Calculated properties

## a-SiO2 (1 OH per 6 Si, Si36O75H6 supercell), reaction Si-OH + HF → Si-F + H2O of one molecule with one Si-OH bond, at one 1.61 Å bond picked as typical, with the attacked Si bonded to 4 O, and the leaving O to 1 H and 1 Si at an angle of 124° to the bond
transition-state theory on r²SCAN+rVV10 results
remark: not checked against measurements; the glass is a bond-switching model; may be several orders of magnitude too high; the highest of 2 saddles; no tunnelling or back reaction
log10 of the rate constant in s⁻¹ from the pre-reaction complex at 25 °C: -7.4
decadic logarithm of the rate in s⁻¹, normalised per bond, with the dissolved molecules in equilibrium with 1 bar of gas at 25 °C: -7.4

## near-surface diffusion of atomic C into the Mo(110) slab, 1.8 C atoms/nm², from its most stable site on the surface to that up to 2.15 Å deep
rev-vdW-DF2 + harmonic transition-state theory results
log₁₀[k(200 °C)/s⁻¹]: -4.6
log₁₀[k(300 °C)/s⁻¹]: -1.6
log₁₀[k(400 °C)/s⁻¹]: 0.6

## organosilicate glass (SiCOH) with two methyl groups to three Si (modelled as Si27C18O45H54), reaction Si-CH3 + HF → Si-F + CH4 of one molecule with one Si-CH3 bond, at one 1.84 Å bond picked as typical, with the attacked Si bonded to 3 O and 1 C, and the leaving C to 3 H and 1 Si at angles of 110°, 111° and 111° to the bond
transition-state theory on r²SCAN+rVV10 results
remark: not checked against measurements; the glass is a bond-switching model; may be several orders of magnitude too high; no tunnelling or back reaction
log10 of the rate constant in s⁻¹ from the pre-reaction complex at 25 °C: -17.9
decadic logarithm of the rate in s⁻¹, normalised per bond, with the dissolved molecules in equilibrium with 1 bar of gas at 25 °C: -18.1

## outward diffusion of H at the ferromagnetic Ni(111) surface, 2.1 H atoms/nm², from its most stable site 2.15 to 4.3 Å deep to that up to 2.15 Å deep, no tunneling
BEEF-vdW + harmonic transition-state theory on rescaled rev-vdW-DF2 geometries and vibrations results
log₁₀[k(200 °C)/s⁻¹]: 7.6
log₁₀[k(300 °C)/s⁻¹]: 8.6
log₁₀[k(400 °C)/s⁻¹]: 9.2